First-principles data

Task: estimate the r2SCAN result for Bi₁₂ThO₂₀ in I23.
Answer: D_calc 9.31 g/cm^3, energy above the convex hull of competing phases 62 meV/atom and energy of cohesion 4.22 eV/atom

Task: estimate the r2SCAN result for Sr₃Ti₃O₆(BO₃)₂ in P6̄2m.
Answer: D_calc 4.25 g/cm^3 and energy of cohesion 6.50 eV/atom

Q: What does r2SCAN+rVV10 give for InTe in C2/m?
A: The D_calc is 5.72 g/cm^3, the energy above the convex hull of competing phases is 47 meV/atom and the energy of cohesion is 2.97 eV/atom.
In the lab, InTe (I4/mcm) shows a density of 6.29 g/cm³ (298 K).

Task: estimate the r2SCAN result for Li₇Mg₄N₅ in R3̄m.
Answer: D_calc 2.16 g/cm^3, energy above the convex hull of competing phases 50 meV/atom and energy of cohesion 3.26 eV/atom

Task: estimate the r2SCAN+rVV10 result for Cs₂CdI₂Cl₂ in I4/mmm.
Answer: D_calc 4.40 g/cm^3, energy above the convex hull of competing phases -18 meV/atom and energy of cohesion 2.90 eV/atom

Q: What does r2SCAN give for LiMg₂Ru in Fm3̄m?
A: The D_calc is 4.08 g/cm^3, the energy above the convex hull of competing phases is 134 meV/atom, the energy of cohesion is 2.79 eV/atom and the total DOS at the Fermi energy is 0.41 per eV per atom.

Q: What does r2SCAN+rVV10 give for K2SnSi2O7 in R-3?
A: The D_calc is 3.78 g/cm^3, the energy above the convex hull of competing phases is 14 meV/atom and the energy of cohesion is 5.49 eV/atom.

Q: What does r2SCAN give for BiAsO₃ in P2₁/m?
A: The D_calc is 7.59 g/cm^3, the energy above the convex hull of competing phases is 44 meV/atom and the energy of cohesion is 4.03 eV/atom.

Task: estimate the r2SCAN+D4 result for tetragonal WO₃ in P4/nmm.
Answer: D_calc 6.94 g/cm^3 and energy above the convex hull of competing phases 12 meV/atom
In the lab, WO3 (monoclinic, P21/c) shows a density of 7.2 g/cm³.

Q: What does r2SCAN give for MoPt₂ in Immm?
A: The D_calc is 17.81 g/cm^3, the energy above the convex hull of competing phases is -70 meV/atom, the energy of cohesion is 6.05 eV/atom and the total DOS at the Fermi energy is 0.60 per eV per atom.

Task: estimate the r2SCAN+rVV10 result for Li₅Zn₄Si₄ in R3m.
Answer: D_calc 3.46 g/cm^3, energy above the convex hull of competing phases 26 meV/atom, energy of cohesion 2.84 eV/atom and total DOS at the Fermi energy 0.12 per eV per atom

Task: estimate the r2SCAN+rVV10 result for Cs₂Sn₂S₅ in P4̄3m.
Answer: D_calc 3.11 g/cm^3, energy above the convex hull of competing phases 63 meV/atom and energy of cohesion 3.54 eV/atom